DFT results

Se2 Te1 Zn3 (P3m1, No. 156), arsenic at the selenium position (As_Se) (site 1 of 4), substituted fraction x = 1/16 / HSE06 / calculated largest eigenvalue gap in the neighborhood of the Fermi level: 1.667 eV / calculated electronic gap between occupied and empty levels: 0.000 eV
Al3 Cu1 Nb2 (R-3m, No. 166) / r²SCAN / mean atomic volume: 15.0 Å^3/atom
Pb2SnS2Te (P-3m1), (10-10) surface, 14.8 Å film / HSE06 / calculated band gap: 1.43 eV
TiMo2VS8 (P3m1) / r2SCAN+D3(BJ) / average DOS within approximately ±0.4 eV of the Fermi level: 0.195 states/eV per atom / spin polarization near the Fermi level: -19.48 % / maximum site-projected spin moment: 0.981 μ_B
Ga1 La1 Pd2 (P63/mmc, No. 194) / vdW-DF3-opt1 / calculated band gap: 0.00 eV
Al1 As1 B3 N1 P2 (Pm, No. 6) / GFN1-xTB (tight binding) / CBM effective mass: 0.27 m0
O3 Ru1 Ti1 (P21/m, No. 11), (001) face, 13.4 Å thin film / PBEsol / ionisation energy: 5.21 eV
Ge1 Ni2 Si1 Ta2 (Pmc21, No. 26) / r²SCAN / average DOS within approximately ±0.4 eV of the Fermi level: 0.536 states/eV per atom
BaPt2AsSb (P21/m), (010) surface, 9.3 Å film / PET-OMAD-S (machine-learned potential) (remark: doubtful: the cells may differ in a second way, such as a distortion that only some of them made, so their differences needn't come from the stated change) / surface energy: 0.68 J/m^2
Cu1 Mg1 Sb1 (P63mc, No. 186), (10-10) face, 7.5 Å thin film / r2SCAN+SOC / WF: 4.21 eV
C3 Ta1 V1 W1 (P3m1, No. 156), tin at the vanadium position (Sn_V), substituted fraction x = 1/4 / r2SCAN-L / average DOS within approximately ±0.4 eV of the Fermi level: 0.465 states/eV per atom
Cd3 Mg1 O6 Zn2 (Cm, No. 8), gallium at the cadmium position (Ga_Cd) (site 1 of 3), substituted fraction x = 1/6 / HSE06 / calculated largest eigenvalue gap in the neighborhood of the Fermi level: 1.448 eV / calculated electronic gap between occupied and empty levels: 0.000 eV
MnNi3Ga2 (P-3m1), (10-10) surface, 3.5 Å film / PBEsol+DMFT / highest long-lived on-site d-electron moment in the paramagnetic (PM) phase: 3.646 μ_B / max. instantaneous d moment: 3.774 μ_B
PbTe (P63/mmc), (11-20) surface, 13.5 Å film / SCAN+rVV10 (remark: doubtful: it includes the strain energy of another functional's geometry) / surface energy: 0.38 J/m^2
Cu2 Ir1 Ru3 (P-3m1, No. 164) / MACE-MPA-0 (machine-learned potential) / K0: 239 GPa
Cu2 Pt1 (I41/amd, No. 141), (001) face, 5.6 Å thin film / SevenNet-0 (machine-learned potential) / surface energy: 1.72 J/m^2
Au2 Cd2 In1 Sn1 (P-4m2, No. 115) / PBEsol (remark: doubtful) / mixing energy relative to CdAuSn and CdAuIn in the F-43m structure: 2.664 meV/atom
Al6 Cu1 Ir1 (P4/mmm, No. 123), neutral iridium vacancy (V_Ir), 32-atom simulation cell / HSE06 / average DOS within approximately ±0.4 eV of the Fermi level: 0.297 states/eV per atom
Ti3GaCN (P-3m1), Sn substituting for Ga, 1 in 8 / PBEsol / average DOS within approximately ±0.4 eV of the Fermi level: 0.397 states/eV per atom
Sc5As3 (P63/mcm), neutral Sc vacancy (15-fold site), 48-atom cell, Sc-rich / r2SCAN+SOC (remark: doubtful: it includes the strain energy of another functional's geometry) / defect formation energy: 2.05 eV
ZrNbNiSi2 (C2/m), (100) surface, 8.7 Å film / r2SCAN-L (remark: doubtful: it includes the strain energy of another functional's geometry) / surface energy: 2.47 J/m^2
As1 Co1 Fe1 P1 Pd2 (I212121, No. 24) / MACE-MPA-0 (machine-learned potential) / G_VRH: 50.56 GPa / VRH-averaged elastic modulus E: 138.4 GPa / frequency of the highest optical mode at Γ in the computed cell: 355.2 cm⁻¹ / mixing energy relative to FeCoPd2P2 and FeCoPd2As2 in the P-4m2 structure: 2.631 meV/atom / νH: 0.369 / polycrystalline P-wave velocity: 5.193 km s⁻¹
WPtCu (P4/nmm) / BEEF-vdW / average DOS within approximately ±0.2 eV of the Fermi level: 0.433 states/eV per atom
Ag2 Cr2 S6 Si1 (C2/m, No. 12), phosphorus at the sulfur position (P_S) (3-fold site), substituted fraction x = 1/18 / r²SCAN (remark: not the ground state) / net spin magnetic moment per cell: 17 μ_B / maximum site-projected spin moment: 2.855 μ_B